Simulation summary

| Compound | Symmetry | Method | Shear elastic modulus [GPa] | Young modulus [GPa] |
|---|---|---|---|---|
| Mn6Sc2O9 | P-31m, #162 | r2SCAN | 56 | 147 |
| Cs2AgUBr6 | I4/m, #87 | r2SCAN+rVV10 | 6 | 17 |
| Gd3Al4Si2O4N7 | P4bm, #100 | r2SCAN+rVV10 | 69 | 173 |
| Er4WN4 | I4/m | r2SCAN | 113 | 279 |
| PaPd6Bi | P4/mmm, #123 | r2SCAN | 39 | 108 |
| RbYTi2O6 | P4/mmm | r2SCAN | 41 | 107 |
| Ni6ZnGa5 | P-3m1 | r2SCAN | 49 | 135 |
| Sm(HSeO3)(SeO3)·2H2O | P212121, #19 | r2SCAN+rVV10 | 15 | 41 |
| Pt9Au5GeB2 | P31m, #157 | LDA | 46 | 130 |
| BaSi7P10 | P1, #1 | r2SCAN+rVV10 | 43 | 104 |
| NaCa14B5N15 | P4, #75 | r2SCAN | 29 | 78 |
| zirconium tritelluride (ZrTe3) | P21/m, #11 | r2SCAN+rVV10 | 19 | 48 |